Calculated properties

harmonic transition-state theory on RPBE//rev-vdW-DF2 run on (CH3)2NNH2* → CH3N(CH2)NH2* + H* step on the (111) facet of Rh precovered with 1.3 hfac per nm², 1.57 nm² cell, hfac: hexafluoroacetylacetonate (remark: any barrier to entering the layer is left out; may be too fast, as any rise to the separated fragments isn't counted) finished: log10(reaction probability per collision from the gas) at 300 °C, site blocking by the layer ignored = -6.7
harmonic transition-state theory on r²SCAN+rVV10//rev-vdW-DF2 run on elementary step CH3CH2I* → C2H5* + I* on C2H5-precovered Ru(0001) (4.9 C2H5/nm²), supercell area of 1.02 nm² (remark: the same calculation in rev-vdW-DF2 missed its lab check on clean surfaces' barriers; the layer has a lower arrangement that the search missed; the program warned about an electronic state; the search may have missed a lower arrangement of the layer; any barrier to entering the layer is left out) finished: log10(reaction probability per collision from the gas) at 300 °C, site blocking by the layer ignored = 0.0